First-principles data

According to HSE06, As on N's site next to Mn on Ga's site in wurtzite GaN [P63mc] (charge 0, spin 2, about C3v symmetry, nucleus: Mn with 3 N at 1.99 to 2.00 Å and 1 As at 2.31 Å, part of the defect and with the most spin) (remark: transition-metal guests' couplings missed their lab check; the orbital term is left out, and may be large) has a principal ⁵⁵Mn hyperfine value (smallest in size) of -61.7 MHz, a principal ⁵⁵Mn hyperfine value (middle in size) of -61.7 MHz, a principal ⁵⁵Mn hyperfine value (largest in size) of -137 MHz and a core-polarization part of the isotropic ⁵⁵Mn hyperfine coupling of -243 MHz.

According to DD-PBE0, an interstitial O2 molecule in amorphous In-Zn oxide (In:Zn = 1:1) (at a site beside a void where it rests at charge 0 as a triplet O2 molecule, with O bonded to Zn at 2.30 Å, In at 2.46 Å, and O bonded to Zn at 2.47 Å) (remark: a learned potential made the glass; not checked against measurements, and a related check on crystals missed; one site in one model; includes a lasting rearrangement of the glass) has a transition level below conduction band (-1/-2) of 1.13 eV.

At the r²SCAN level, indium(III) nitride [P63mc] (wurtzite structure, in tension along [2-1-10], other stresses relaxed) shows a transverse strain (along [0001], at 1% tensile strain) of -0.2 %, a transverse strain (along [0001], at 2.5% tensile strain) of -0.6 %, a transverse strain (along [0001], at 5% tensile strain) of -1.3 %, a transverse strain (along [0001], at 7.5% tensile strain) of -2.0 %, a transverse strain (along [0001], at 10% tensile strain) of -2.7 % and a transverse strain (along [0001], at 12.5% tensile strain) of -3.5 %.

According to r2SCAN with semicore states, an O atom (bonded to 3 Ga at 1.81 to 1.99 Å) in a-In-Ga-O (cation ratio In:Ga = 1:2) (defect-free, quenched sample 6) (remark: such values missed their lab check; a learned potential made the glass) has a quadrupole coupling C_Q of ¹⁷O of 3.14 MHz.

At the HSE06 level, the Al(Sc)–Zr(Sc) pair in cubic scandium(III) oxide [Ia-3] (in its lowest form at each charge) (remark: not checked against measurements) shows a change in formation energy at a hydrostatic volume change of -1.5% (charge -1, Fermi level at the valence band top) of -44 meV, a change in formation energy at a hydrostatic volume change of +1.5% (charge -1, Fermi level at the valence band top) of 38 meV, a change in formation energy at -2% biaxial strain in the (001) plane in the most favourable orientation (charge -1, Fermi level at the valence band top) of -142 meV, a change in formation energy at +2% biaxial strain in the (001) plane in the most favourable orientation (charge -1, Fermi level at the valence band top) of -41 meV, a change in formation energy at -1% strain under uniaxial stress along [110] in the most favourable orientation (charge -1, Fermi level at the valence band top) of -50 meV and a change in formation energy at +1% strain under uniaxial stress along [110] in the most favourable orientation (charge -1, Fermi level at the valence band top) of -34 meV.

According to DD-PBE0 on HSE06 geometries, the Ge(Al)–Zr(Al) pair in wurtzite aluminum nitride (charge +1, spin 1/2, about Cs symmetry, nucleus: Zr with 5 N at 2.04 to 2.71 Å, part of the defect and with the most spin) (remark: hardly checked against measurements for such a metal; this charge is never the stable one; much of the isotropic part may be the PAW potential's error; the isotropic part is numerically unsure by about 3 MHz; the orbital term is left out, and may be large; the isotropic part lacks core polarization) has an isotropic ⁹¹Zr hyperfine coupling a of 89.3 MHz.

According to ωB97M-V/SMD//B3LYP-D4, Si–N bond cleavage by F⁻ in the silicon nitride cluster model Si(NH2)3-NH2 in aqueous solution (6 further explicit waters, etchant at 1 mol/L, associative path) (remark: this method missed its lab check; ωB97M-V's Si-N barriers are far below those from measured etch rates) has a Gibbs energy barrier at 25 °C (largest rise from the reactants or any minimum reached first) of 44.3 kJ/mol, a log10 of the Eyring rate per bond in s⁻¹ (25 °C, 1 mol/L of etchant) of 5.0 and a log10 of the second-order Eyring rate constant per bond in L mol⁻¹ s⁻¹ (25 °C, dilute limit) of 5.0.

According to optB86b-vdW on r2SCAN geometries, vacancy-assisted vanadium migration in rhodium silicide [Pnma] (on Rh's site, paired with a vacancy of Rh, axes b < a < c) (remark: not checked against measurements; an upper bound; activation energies built on it missed their lab check) has a migration barrier (along [010]) of 2.81 eV, a upper bound on the migration barrier (within the (001) plane) of 2.91 eV, a upper bound on the migration barrier (in all three dimensions) of 3.29 eV and a top of the highest hop in which the guest moves (above the lowest guest-vacancy pair) of 2.06 eV.

According to RPBE//rev-vdW-DF2, the reaction Ir(hfac)(CO)2* → Ir(CO)2* + hfac* on Ir(111) precovered with 7.4 Si per nm² (1.61 nm² cell, hfac: hexafluoroacetylacetonate) (remark: only an estimate, as no saddle converged; the clean surface's value is doubtful) has an energy of the transition state less that on the clean surface, both relative to the gas of -0.37 eV.

At the HSE06 level, Pd migration by the interstitial mechanism in CuAu-I ordered InGaAs2 [P-4m2] (an ordered alloy, path: the lowest for long-range travel within one plane, charge 0) (remark: a rival form or path lies close; not checked against measurements) shows a lowest principal value of the saddle's elastic dipole less the ground state's orientation average (positive if it expands the crystal) of 0.0 eV, a middle principal value of the saddle's elastic dipole less the ground state's orientation average (positive if it expands the crystal) of 1.4 eV and a highest principal value of the saddle's elastic dipole less the ground state's orientation average (positive if it expands the crystal) of 3.8 eV.

According to harmonic transition-state theory on RPBE//rev-vdW-DF2, the reaction NbF5* → NbF4* + F* on Si-terminated NbSi2(10-12) precovered with 9.8 H per nm² (1.53 nm² cell) (remark: it may split as it lands; the layer rearranges into a higher form than its reference, and a lower one may exist; may be too fast, as any rise to the separated fragments isn't counted) has a log10 of the forward rate constant in s⁻¹ (200 °C) of -0.5, a log10 of the forward rate constant in s⁻¹ (300 °C) of 1.6 and a log10 of the forward rate constant in s⁻¹ (400 °C) of 3.1.

According to r²SCAN, an O atom (bonded to 1 Ga and 2 Zn; 3.52 Å from the defect) at an O vacancy (charge 0; the missing O was bonded to 1 Ga and 3 Zn; nearest metals Zn at 1.6 Å, Ga at 1.6 Å, Zn at 1.8 Å, Ga at 3.0 Å and Zn at 3.0 Å) in amorphous Ga-Zn oxide (Ga:Zn = 1:1) (remark: not checked against measurements; a learned potential made the glass; with the core hole its sign may differ) has an initial-state O 1s binding-energy shift (relative to its element's mean in the defect-free film) of -0.23 eV and an initial-state O 1s binding-energy shift (relative to the same atom without the defect) of -0.02 eV.

According to r²SCAN, S-decorated O vacancy near the interface of amorphous Al2O3 on amorphous InGaZnO4 (0.6 Å into the amorphous Al2O3 from interface 1) (remark: one site in one model; one charge is only metastable; the glass itself may hold the carrier; the passivant doesn't stay bonded at the defect; includes a wider rearrangement of the stack; an unsure charge correction; its depth differs with its charge; the same calculation in HSE06 missed its lab check) has a transition level above valence band of amorphous InGaZnO4 (+6/+4) of 0.24 eV.

At the PBEsol on HSE06 geometries level, Ta on Ti's site in rutile TiO2 [P42/mnm] (charge 0, spin 1/2, about C2v symmetry, nucleus: Ti with 6 O at 2.00 to 2.03 Å, with the most spin) (remark: the defect's images may have set the spin's place) shows a net spin on the atom (in its Voronoi cell) of 0.378 electrons.

At the r2SCAN+rVV10 level, the reaction Si-O + HBr → Si-Br + H-O of one molecule with one Si-O bond in Si4O5N2 (amorphous) (at one 1.64 Å bond picked for a low transition state and for a low product, with the attacked Si bonded to 3 O and 1 N, and the leaving O to 2 Si at an angle of 94° to the bond) (remark: a learned potential made the glass) shows a zero-point correction to the energy of the molecule beside the bond before it reacts (relative to the free gas and the empty glass) of 0.05 eV and a zero-point correction to the reaction energy (from the free gas and the empty glass) of 0.15 eV.

At the r2SCAN-D4//ωB97X-D3(BJ) level, the gas-phase dissociative ionization e⁻ + Zr(NMe2)3(SMe) → Zr(NMe2)2(SMe)⁺ + NMe2 + 2 e⁻ (remark: not checked against measurements) shows a thermochemical threshold energy at 0 K of 9.10 eV.

At the HISS level, an interstitial O atom near the interface of a HfO2 layer on Ge(001) (5.9 Å into the amorphous HfO2 from interface 1, the upper (001) face of Ge against HfO2, bonded to 3 Hf + 1 O at charge 0, bonded to 3 Hf at charge -2) (remark: one site in one model; one charge is only metastable; includes a wider rearrangement of the stack; the defect moves or rebonds away from this site; its depth differs with its charge; the same calculation in HSE06 missed its lab check) shows a transition level above valence band of Ge (-1/-2) of -0.84 eV.

According to r2SCAN+rVV10, anatase TiO2 with 3 Ta for Ti and 1 Li for Ti in 16 formula units (lowest arrangement found, stress-free, space group Pmm2, the ideal anatase cell's axes a ≤ b) (remark: not checked against measurements) has a lattice constant a of 3.796 Å, a lattice constant b of 3.823 Å, a lattice constant c of 9.577 Å and a volume per formula unit of 34.74 Å³.

At the RPBE level, O diffusion along the coincidence interface of Ir(111) with O-terminated α-quartz SiO2(0001) (matched at 13:4 surface cells, rotated by 13.9°, SiO2 strained by -0.4% and -0.4%) (remark: the same calculation in r2SCAN missed its lab check; an idealized interface; metastable, as the host can rebuild around the defect) shows an energy of the interstitial O above the most stable state of O there of 0.19 eV.

At the r2SCAN-D4//ωB97X-D3(BJ) level, the reactant complex of the gas-phase silylation Ru(CH2CHCH2)2(cod) + Si2H6 → Ru(CH2CHCH2)(SiH3)(cod) + SiH3CH2CHCH2 (singlet; cod: 1,5-cyclooctadiene) (remark: not checked against measurements) shows an enthalpy at 298 K relative to the separated reactants of 59.7 kJ/mol.

According to LDA, yttrium-doped Hf0.25Zr0.75O2, antipolar orthorhombic phase (Pbca), 6.25% of cation sites doped, 1.56% of oxygen sites vacant as compensation (stress-free, one quasi-random Zr23Hf7Y2O63 cell) has a shortest edge of the pseudocubic cell of 4.994 Å, a middle edge of the pseudocubic cell of 5.052 Å and a longest edge of the pseudocubic cell of 5.213 Å.

At the rev-vdW-DF2 level, an ordered monolayer of the silanetriol C18H40O3Si (O-H* + R-Si(OH)3 → O-Si(OH)2R* + H2O, R = octadecyl) on hydroxylated (-111) surface of monoclinic HfO2, with 2.3 terminal and 2.3 bridging OH per square nanometre (remark: this kind of calculation missed its lab check; the silanes aren't cross-linked; at one density or more, protons moved, so the layer isn't quite the equation's product; at one density or more, includes a rearrangement of the surface) shows a packing density with the lowest energy per molecule (out of 2.29 and 4.58) of 2.29 molecules/nm².

According to RPBE, an O vacancy near the interface of amorphous SiO2 on β-Ga2O3(-201) (2.9 Å into the β-Ga2O3 from interface 1, total charge 0, reaction: the O vacancy + H2 → 2 H on its cations) (remark: one path at one site in one model; not checked against measurements) has a forward barrier of 0.46 eV, a reverse barrier of 1.05 eV and a reaction energy (final less initial state) of -0.59 eV.

At the binary-encounter-Bethe (BEB) theory on G0W0 levels//ωB97X-D3(BJ) level, gaseous Co(OAc)2 (name: bis(acetato)cobalt) (remark: not checked against measurements) shows an electron-impact ionization rate coefficient (Maxwellian electrons, kT = 2 eV) of 2.2e-16 m³/s, an electron-impact ionization rate coefficient (Maxwellian electrons, kT = 3 eV) of 2.2e-15 m³/s, an electron-impact ionization rate coefficient (Maxwellian electrons, kT = 5 eV) of 1.7e-14 m³/s and an electron-impact ionization rate coefficient (Maxwellian electrons, kT = 10 eV) of 1e-13 m³/s.

At the PW6B95-D3(BJ)//ωB97X-D3(BJ) level, the bimolecular gas-phase insertion step GeH2 + WF6 → W(GeH2F)F5 (remark: the same calculation in ωB97M-V missed its lab check on transition metals' reaction enthalpies) shows a reaction enthalpy at 298 K of -70.0 kJ/mol.

At the r2SCAN+rVV10//rev-vdW-DF2 level, the reaction Rh(acac)(cod)* → Rh(cod)* + acac* on Rh(211) precovered with 5.6 CH3 per nm² (1.78 nm² cell, acac: acetylacetonate, cod: 1,5-cyclooctadiene) (remark: the same calculation in rev-vdW-DF2 missed its lab check on clean surfaces' barriers; the barrier may be too high, as the path starts above the reactants' lowest state; the clean surface was searched harder than the layer; DFT didn't follow the whole path; the slab's lower magnetic state isn't used) shows an energy of the transition state less that on the clean surface, both relative to the gas of 2.81 eV.

At the detailed balance with unit sticking on rev-vdW-DF2 level, CH3CH2NHCH3/CoSi2(110) with mixed Co/Si termination (remark: this method missed its lab check on binding energies) shows a log10 of the desorption rate constant in s⁻¹ (200 °C) of 5.2, a log10 of the desorption rate constant in s⁻¹ (300 °C) of 7.2 and a log10 of the desorption rate constant in s⁻¹ (400 °C) of 8.6.

According to HSE06, the Si vacancy (V_Si) near the SiO2/4H-SiC(11-20) interface (6.8 Å into the 4H-SiC from interface 1, at a site bonded to 4 C, Fermi level at the VBM of 4H-SiC, against Si) (remark: one site in one model; not checked against measurements) has a formation energy (charge -1) of 9.46 eV, a formation energy (charge -2) of 11.97 eV, a formation energy (charge -3) of 14.83 eV and a formation energy (charge -4) of 18.16 eV.

According to PBEsol with a finer k-mesh on r2SCAN+rVV10 geometries, a short-circuited ZrB2(0001)/Hf0.5Zr0.5O2(001)/ZrB2(0001) capacitor with a polar Pca2_1 film and B-terminated electrodes (8 cation planes thick, ordered alloy, AlB2-type ZrB2 strained to fit the film, abrupt single-domain model, polarization counted from cubic fluorite) (remark: the same calculation in r2SCAN+rVV10 missed its lab check; includes any change in the interface's bonding) has a change in the electron barrier on polarization switching (pointing away from the electrode minus toward it) of -0.77 eV.

According to r2SCAN ΔSCF on r2SCAN+rVV10 geometries, a C atom (in C6H16N2Zr; bonded to 2 H, N and C; one of 2 alike) of the adsorbed product of the step O-H* + O-Zr(NEtMe)3* → (O)2Zr(NEtMe)2* + HNEtMe (earlier: Zr(NEtMe)4 binds at O-H and loses NEtMe as HNEtMe) on a-InGaZnO4 (6.9 OH/nm²) (coverage 0.86 per nm²) (remark: its lab check passed, but had no case like this; one small patch, and a learned potential made the glass; the surface is metastable, as it has a lower form; the product may have lower forms) has a core-level C 1s binding energy (from the vacuum level of the adsorbate-free surface, calibrated to one measured line) of 290.26 eV.

At the r²SCAN level, an additional O atom in a-Ti47N33O20 (in one cell, at the most stable site, with nearby atoms Ti 1.97, Ti 1.98, Ti 2.08, Ti 2.19 Å away, without zero-point energy) (remark: not checked against measurements; the glass itself settled at a site, which makes this unsure; a most stable site has a host atom moved to another place, and a lower one may have been missed; a learned potential made the glass) shows a solution energy at the most stable site (per atom, from triplet O2 gas) of -5.35 eV.

According to LAK on r2SCAN geometries, an O atom (neighbours Zn at 1.94 Å (which has 4 O), Zn at 1.95 Å (3 O), Zn at 2.00 Å (4 O), Zn at 2.09 Å (5 O); 3.69 Å from the defect) at an O vacancy holding one H (charge 0; as H on metal; the missing O was bonded to 5 Zn; nearest metals Zn at 2.0 Å, Zn at 2.2 Å, Zn at 2.2 Å, Zn at 2.4 Å and Zn at 2.5 Å) in a-Ga-Zn-O (cation ratio Ga:Zn = 1:5) (remark: a learned potential made the glass; it may ionize in a larger cell; this form is never the stable one in HSE06) has a net s spin on the atom (in its PAW sphere) of 0.007 electrons and a net p spin on the atom (in its PAW sphere) of 0.051 electrons.